Simulation summary

α-cristobalite SiO₂(101) with 4.9 Q3 silanols (single Si-OH) per nm², reaction O-Mn(C5H5)* + H2O + H2O → O-Mn(OH)* + CpH + H2O (co-reactant's ligand exchange; following O-H* + MnCp2 → O-Mn(C5H5)* + CpH; the grafted Mn is bonded to one O and one OH of the surface), 1.63 nm² surface cell by transition-state theory on RPBE//r²SCAN+rVV10 (remark: r2SCAN+rVV10 missed its lab check on barriers; a higher saddle may lie on the way; a second program differs on some of this step's energies; the reference surface isn't in its lowest form; the reference surface relaxed to a lower form) -> log10 of the rate constant of crossing the barrier in s⁻¹ (from the adsorbed state, 100 °C) 2.6, log10 of the rate constant of crossing the barrier in s⁻¹ (from the adsorbed state, 200 °C) 4.7, log10 of the rate constant of crossing the barrier in s⁻¹ (from the adsorbed state, 300 °C) 6.1, log10 of the rate constant of crossing the barrier in s⁻¹ (from the adsorbed state, 400 °C) 7.0
Ge-capped Si(001)-(2×1) surface, otherwise clean, reaction AsH* → As* + H* (decomposition of an adsorbed fragment; the group's H moves to a surface Ge atom that is two bonds from its site) bridging the two atoms of one dimer (Ge and Ge), 2.36 nm² supercell by transition-state theory on r²SCAN+rVV10 (remark: this method missed its lab check on barriers; the path was followed in a higher electronic state) -> log10 of the rate constant of crossing the barrier in s⁻¹ (400 °C) 6.1, log10 of the rate constant of crossing the barrier in s⁻¹ (600 °C) 7.7, log10 of the rate constant of crossing the barrier in s⁻¹ (800 °C) 8.8, log10 of the rate constant of crossing the barrier in s⁻¹ (1000 °C) 9.5
β-Si₃N₄(0001) with NH₂ at 6.0 × 10¹⁴ cm⁻² and NH at 6.0 × 10¹⁴ cm⁻², reaction N-H* + N-Ti(OiPr)3* → (N)2Ti(OiPr)2* + iPrOH (later ligand exchange; following N-H* + Ti(OiPr)4 → N-Ti(OiPr)3* + iPrOH; the grafted Ti is bonded to one NH of the surface), 1.50 nm² supercell by transition-state theory on HSE06-D3(BJ)//r²SCAN+rVV10 with a ωB97M-V cluster correction (remark: r2SCAN+rVV10 missed its lab check on barriers; may be largely strain; the products lie above the transition state) -> log10 of the rate constant of crossing the barrier in s⁻¹ (100 °C) -3.1, log10 of the rate constant of crossing the barrier in s⁻¹ (200 °C) 0.1, log10 of the rate constant of crossing the barrier in s⁻¹ (300 °C) 2.2, log10 of the rate constant of crossing the barrier in s⁻¹ (400 °C) 3.7
Ge(100)(2×1) with two H atoms per dimer (one on each Ge), etch step (*Ge)2(*GeH)GeF + HF(g) + NH3(g) → (*Ge)2GeF2 + *GeH2 + NH3(g) (HF breaking the Ge-Ge dimer bond, with NH3 as the proton's relay), 1.28 nm² surface cell by transition-state theory on HSE06-D3(BJ)//r²SCAN+rVV10 with a ωB97M-V cluster correction (remark: r2SCAN+rVV10 missed its lab check on barriers; this method's largest rise lies between other states) -> log10 of the rate constant of crossing the barrier in s⁻¹ (from the adsorbed state, 25 °C) -1.6, log10 of the rate constant of crossing the barrier in s⁻¹ (from the adsorbed state, 600 °C) 8.0
Si(100)-(2×1) passivated with one F per dimer atom (two per dimer), etch step (*Si)GeF3 → *SiF + GeF2(g) (GeF2 leaving; once the site has reacted with 2 F2; Ge in place of the reacting Si atom), 1.18 nm² surface cell by transition-state theory on RPBE//r²SCAN+rVV10 (remark: r2SCAN+rVV10 missed its lab check on barriers) -> log10 of the rate constant of crossing the barrier in s⁻¹ (25 °C) -0.7, log10 of the rate constant of crossing the barrier in s⁻¹ (250 °C) 5.2, log10 of the rate constant of crossing the barrier in s⁻¹ (600 °C) 8.4